| Crystal | System | Functional | Remark | Result |
|---|---|---|---|---|
| W(110) (clean surface) | reaction HfCp(OMe)3 → C8H13HfO3* + H* (by C-H scission; HfCp(OMe)3 = (cyclopentadienyl)trimethoxohafnium) at a full inhibitor layer of butanethiol (bound by BuSH → C4H9S* + ½ H2; 6.1 per nm²), 1.48 nm² surface unit cell, gas-phase pressure of 10 Pa | transition-state theory on optB88-vdW//r2SCAN+rVV10 | not checked against measurements; from a constrained structure, not a true saddle; the inhibitors move aside, over an unknown barrier; with estimated vibrations | Arrhenius activation energy at 250 °C, relative to the adsorbed state 5.77 eV; log10 of the surface reaction rate constant relative to the adsorbed state, k in s⁻¹, T = 250 °C -48.5; lg of the reactive collision probability at the surface at 250 °C -62.2 |
| bare TiN(100) | bis(acetylacetonato)dioxomolybdenum adsorbed on a full inhibitor layer of aniline (bound by aniline → C6H6N* + ½ H2; 4.5 per nm²), less one molecule per cell,, 1.78 nm² cell, gas at 10 Pa | transition-state theory on optB88-vdW//r2SCAN+rVV10 | not checked against measurements; it binds more strongly between the inhibitors; its electronic state is in doubt; rates may be too high at low temperature; with estimated vibrations | log10 θ_mol,eq (fractional, non-reactive) at 250 °C -4.7 |
| amorphous RuO2 film on Ru(0001) bearing 3.8 OH/nm² (model of the native oxide on Ru) | reaction O-H* + MoO2Br2 → O-MoOBr2(OH)*, surface cell area 1.57 nm² | RPBE//r2SCAN+rVV10 | r2SCAN+rVV10 missed its lab check on barriers; a structure isn't fully relaxed; includes a change of the surface's moments; its electronic state is in doubt; one patch of a glass that a learned potential made; other bonds change too; the adsorbed molecule has a nearly broken bond | activation energy Ea referenced to the adsorbed state 1.47 eV |
| pristine Si–Co–Si trilayer-terminated CoSi2(111) | reaction [C4H9S]* + HfCl4 → Cl* + [C4H9S]HfCl3 at a full inhibitor layer of butanethiol (bound by BuSH → C4H9S* + H*; 3.6 per nm²), less one molecule per cell,, 1.10 nm² surface unit cell, gas-phase pressure of 10 Pa | transition-state theory on r2SCAN+rVV10 | not checked against measurements; with estimated vibrations | Arrhenius activation energy at 250 °C, relative to the adsorbed state 0.36 eV; log10 of the attempt frequency for reaction from the adsorbed state in s⁻¹ at 250 °C 12.6; log10 of the surface reaction rate constant relative to the adsorbed state, k in s⁻¹, T = 250 °C 9.2; log10 of the back-reaction rate constant in s⁻¹ at 250 °C 11.7; Arrhenius activation energy of the gaseous product's desorption step, 250 °C 1.54 eV; log10 of the pre-exponential factor for product desorption in s⁻¹ at 250 °C 19.0 |
| amorphous HfO2 film surface with an areal OH density of 6.7/nm² | reaction O-H* + LaCp3 → O-La(C5H5)2* + CpH (LaCp3 = tris(cyclopentadienyl)lanthanum) at a full inhibitor layer of butanethiol (bound by BuSH + OH* → C4H9S* + H2O; 3.3 per nm²), surface cell area 1.19 nm² | r2SCAN+rVV10 | one patch of a glass that a learned potential made; the inhibitors move aside, over an unknown barrier | transition-state H–C distance (reacting atoms) 1.31 Å; transition-state La–O distance (reacting atoms) 2.61 Å; transition-state O–H distance (reacting atoms) 1.32 Å; shortest reacting La–C distance at the TS (of 5) 3.01 Å; rTS(La–C), longest of 5 reacting contacts 3.41 Å |
| OH/H2O-terminated GaN(0001), with OH on 3/4 and H2O on 1/4 of the topmost Ga atoms | HfCl4 adsorbed, surface cell area 1.05 nm² | r2SCAN+rVV10 | includes a surface proton's move; the polar slab has an unscreened field; the slab has a lower form | change in surface dipole moment per simulation cell upon adsorption (positive when its positive end faces outward) -1.12 e Å; zero-point energy correction to the adsorption energy 0.07 eV; entropy of adsorption in the harmonic approximation at 250 °C and 1 bar -210 J/(mol K) |
| Pt(111) (clean surface) | reaction Hf(NMe2)4 → Hf(NMe2)3* + NMe2* (Hf(NMe2)4 = tetrakis(dimethylamido)hafnium) at a full inhibitor layer of butanal (bound by butanal → C4H7O* + ½ H2; 5.4 per nm²), less one molecule per cell,, surface cell area 1.67 nm² | optB88-vdW//r2SCAN+rVV10 | not checked against measurements; from a constrained structure, not a true saddle; the reference layer relaxed to a lower form | apparent barrier (transition state vs. separated reactants) 1.84 eV; activation energy Ea referenced to the adsorbed state 2.77 eV; increase in TS energy caused by the inhibitor, relative to the uninhibited surface, each at its best site 4.50 eV |
| Cu(111) (clean surface) | reaction HfCpCl3 → Hf(C5H5)Cl2* + Cl* (HfCpCl3 = trichloro(cyclopentadienyl)hafnium) at a full inhibitor layer of acetic acid (bound by AcOH → C2H3O2* + ½ H2; 6.7 per nm²), less one molecule per cell,, 1.48 nm² surface unit cell, gas-phase pressure of 10 Pa | transition-state theory on optB88-vdW//r2SCAN+rVV10 | not checked against measurements; from a constrained structure, not a true saddle; the inhibitors move aside, over an unknown barrier; the product can fall back, so it assumes a further step that takes 1 s; the top may be a constrained point on the way into the layer; with estimated vibrations | log10 of the net rate per site in s⁻¹ at 150 °C, ignoring competing reactions -4.8; log10 of the net rate per site in s⁻¹ at 250 °C, ignoring competing reactions -6.6; log10 of the net rate per site in s⁻¹ at 350 °C, ignoring competing reactions -7.7 |